Calculated properties

Within DFT (PBEsol), Ag4Be2GeSiTe8 [Amm2, no. 38] is found to have an atomic volume of 27.7 Å³ per atom.